Calculated properties

| crystal | symmetry | case | theory | WF [eV] | measured |
|---|---|---|---|---|---|
| RbAu3Cd5 | Cmcm | (001) surface | r²SCAN | 3.01 | - |
| YCu4Si3 (101) surface | P4/mmm, tetragonal | - | r²SCAN | 3.35 | - |
| La2CuSb4 (110) surface | P-4m2, tetragonal | - | r²SCAN+rVV10 | 4.16 | - |
| Th5GeAs4 (010) surface | Immm, orthorhombic | - | r²SCAN | 3.03 | - |
| Zr4Ga2S | Pbam | (101) surface | r²SCAN | 3.30 | - |
| Ba3Sn2N2 (30-1) surface | P21/m, monoclinic | - | r²SCAN | 2.74 | - |
| Tc7Ni9 (111) surface | I4/mmm, tetragonal | - | r²SCAN | 5.11 | - |
| Co2GeAs (210) surface | P21/c, monoclinic | nonmagnetic calculation | PBEsol | 4.79 | - |
| SrNiAl4 | Pmma | (001) surface, no spin | r²SCAN | 2.71 | - |
| TaNb2B2 | P4/mbm | (211) surface | r²SCAN | 3.95 | - |
| ScSe5 | Cmcm | (010) surface | LDA | 5.68 | - |
| SmSnBi | Cmcm | (041) surface | r²SCAN+rVV10 | 4.44 | - |
| PrIrIn2 (010) surface | Cmcm, orthorhombic | - | r²SCAN | 3.11 | - |
| corundum-type V2O3 (10-14) surface | R-3c, rhombohedral | - | r²SCAN | 4.35 | V2O3 (R-3c): work function 4.9 eV (average for clean surface) |
| ZrAgZn (10-13) surface | P63/mmc, hexagonal | - | r²SCAN | 3.95 | - |
| Ca2Ni3Si5 (101) surface | Ibam, orthorhombic | nonmagnetic calculation | r²SCAN | 3.91 | - |
| Ta5B6 | Cmmm | (131) surface | r²SCAN | 4.37 | - |
| HfW (110) surface | Pm-3m, cubic | - | r²SCAN | 4.33 | - |
| PrCoGe3 (110) surface | I4mm, tetragonal | nonmagnetic calculation | r²SCAN | 4.03 | - |
| IrB3 | P63/mmc | (10-10) surface | r²SCAN | 4.72 | - |
| PrNi2Sn2 (116) surface | I4/mmm, tetragonal | nonmagnetic calculation | r²SCAN | 3.95 | - |
| SrPd2As2 (103) surface | I4/mmm, tetragonal | - | r²SCAN | 3.76 | - |
| Sc6Zr2N (010) surface | C2/c, monoclinic | - | r²SCAN | 3.21 | - |
| NdHf2N3 (10-12) surface | P-3m1, trigonal | - | r²SCAN | 1.89 | - |
| TiWB3 (101) surface | Cmcm, orthorhombic | - | r²SCAN | 4.47 | - |
| CaMg4Zn (012) surface | Pmma, orthorhombic | - | r²SCAN | 3.57 | - |
| Ba3LaO4 (100) surface | C2/m, monoclinic | - | r²SCAN+rVV10 | 2.79 | - |
| Tc8Co (301) surface | I4/mmm, tetragonal | - | r²SCAN | 4.87 | - |
| InSn2S4 (20-1) surface | C2/m, monoclinic | - | r²SCAN+rVV10 | 5.19 | - |
| NiAs-type PdSb (11-20) surface | - | - | PBEsol | 4.71 | - |
| Bi2Ru2O7 | Fd-3m | (110) surface | PBEsol | 4.46 | - |
| rhombohedral Bi | R-3m | (01-12) surface | r²SCAN+rVV10 | 4.10 | Bi (R-3m): work function 4.35 eV (polycrystal) |